[HSE06 (partly with r²SCAN force constants) + T-matrix and Boltzmann transport] 3C-CSi, Si-site Sc (Sc_Si), charge state -1, free-carrier scattering neglected, defect concentration 1 × 10²⁰ cm⁻³ (remark: the same calculation in r2SCAN missed its lab check on dopants that give free carriers; the defect's scattering is probably a little low; may not be converged in the phonon mesh; from a small supercell, whose images affect the defect strongly): 300 K lattice thermal conductivity with phonon MFPs boundary-limited to 20 nm = 31.4 W/mK, 300 K lattice thermal conductivity with phonon MFPs boundary-limited to 100 nm = 70.9 W/mK, 300 K lattice thermal conductivity with phonon MFPs boundary-limited to 1000 nm = 125 W/mK